## Sn2Cu5Pd in Pm, #6
DFT-PBEsol results
heat of formation: -0.1 eV per atom

## In2PdLa in Cmmm, #65
MACE-MPA-0 (machine-learned potential) results
remark: doubtful: it relaxed to a cell whose proportions differ from the given one's by over 8%
heat of formation: -0.6 eV per atom

## LuPtSn2 in P4/mmm
DFT-PBE results
remark: doubtful: it includes the strain energy of another functional's geometry
heat of formation: -0.6 eV per atom

## Co6NbTa in P4/mmm, #123
DFT-PBE results
remark: doubtful: it includes the strain energy of another functional's geometry
heat of formation: -0.2 eV per atom

## SrGa2P2 in P63/mmc
DFT-PBE results
heat of formation: -0.7 eV per atom

## MoTa4C5 in R-3m, #166
DFT-PBEsol results
heat of formation: -0.5 eV per atom

## PbFe4Si3 in R3, #146
DFT-PBEsol results
heat of formation: -0.1 eV per atom

## Sn3Si5Ge8 in Cm, #8, Cm ordered phase, 50% dissimilar pairs
PET-OMat-S (machine-learned potential) results
heat of formation: 0.1 eV per atom

## HgCdSTe in P3m1, #156
DFT-PBEsol results
heat of formation: -0.3 eV per atom

## Pb3CdCs4Br12 in Im-3m, #229
MACE-MPA-0 (machine-learned potential) results
heat of formation: -1.4 eV per atom

## Al3PdNiNd in P6_3/mmc, #194
PET-OMat-S (machine-learned potential) results
heat of formation: -0.7 eV per atom

## WNbO4 in I-4m2, #119
rev-vdW-DF2 results
heat of formation: -2.4 eV per atom

## AlGa5As5Sb in P3m1, #156
DFT-r2SCAN results
remark: doubtful: it includes the strain energy of another functional's geometry
heat of formation: -0.4 eV per atom

## ScBiN2 in C2/m, #12
DFT (LDA) results
remark: doubtful: it includes the strain energy of another functional's geometry
heat of formation: -0.7 eV per atom

## ZrHfN2 in P-3m1, #164
AM05 results
remark: doubtful: it includes the strain energy of another functional's geometry
heat of formation: -1.5 eV per atom

## Pb8S3Se3Te2 in Pm, #6
rev-vdW-DF2 results
heat of formation: -0.5 eV per atom

## ZnPt2Se3 in P-3m1, #164
PET-OMat-S (machine-learned potential) results
heat of formation: -0.4 eV per atom

## AlGa3In3P7 in R3m, #160
r2SCAN+D3(BJ) results
remark: doubtful: it includes the strain energy of another functional's geometry
heat of formation: -0.4 eV per atom

## α-quartz SiO2 in P3221
r2SCAN+D3(BJ) results
remark: doubtful: it includes the strain energy of another functional's geometry
heat of formation: -2.9 eV per atom
observed: formation enthalpy -910.94 kJ/mol (alpha quartz)

## Ni2CoSi6 in Immm, #71
DFT-PBE results
heat of formation: -0.4 eV per atom

## SnSi5C6 in P3m1, #156
MACE-MPA-0 (machine-learned potential) results
heat of formation: 0.0 eV per atom

## SnCu4As4 in P-43m, #215
PBE+D3(BJ) results
remark: doubtful: it includes the strain energy of another functional's geometry
heat of formation: 0.3 eV per atom

## InLaLi2 in Fm-3m, #225
SCAN results
heat of formation: -0.4 eV per atom

## TlI-type silver monochloride
DFT-PBEsol results
remark: doubtful: it relaxed to a cell whose proportions differ from the given one's by over 8%
heat of formation: -0.6 eV per atom
observed: AgCl (chlorargyrite, Fm-3m): formation enthalpy -127.1 kJ/mol, or -0.6587 eV/atom (298.15 K)

## Sr2HfSnO6 in P4/mmm
r2SCAN+rVV10 results
heat of formation: -3.1 eV per atom

## WCr3Al2C2 in P3m1
DFT-PBE results
remark: doubtful: it includes the strain energy of another functional's geometry
heat of formation: -0.2 eV per atom

## Li6CdTl5 in P3m1
DFT-PBEsol results
heat of formation: -0.2 eV per atom

## V3Ta3Sb2 in Pmm2, #25
PET-OMat-S (machine-learned potential) results
heat of formation: -0.1 eV per atom

## Sn2BiNbO6 in Pmm2
DFT-PBE results
remark: doubtful: it includes the strain energy of another functional's geometry
heat of formation: -1.5 eV per atom

## samarium(II) telluride (SmTe) in P6_3/mmc, #194, initial structure: wurtzite
DFT (LDA) results
heat of formation: -1.4 eV per atom

## ZrGePbO6 in P2, #3
LAK results
remark: doubtful: it includes the strain energy of another functional's geometry
heat of formation: -1.9 eV per atom

## B2 RuTa
MACE-MPA-0 (machine-learned potential) results
heat of formation: -0.3 eV per atom